YNi4Cd (F-43m, cubic)
functional: DFT-r2SCAN
DOS at the Fermi level: 0.49 per eV per atom

Pd3CuS (P21, monoclinic)
functional: DFT-r2SCAN
DOS at the Fermi level: 0.51 per eV per atom